## monoclinic HfO2 [P21/c], P on O's site, threefold O site, charge +5, P relaxed off the site, like an interstitial beside a vacancy
PBEsol results
distance r(P–Hf) to the 3rd nearest of the Hf atoms adjacent to P or to its site before relaxation: 2.81 Å
k_stretch(P–Hf) for the 3rd closest Hf to P among those adjacent to it or to its initial site: 5.8 eV/Å²
5th shortest P···O contact distance among O atoms adjacent to P or to its initial position: 3.04 Å
radial force constant for the 5th shortest P–O contact (counting O atoms neighbouring P or its unrelaxed site): 0.0 eV/Å²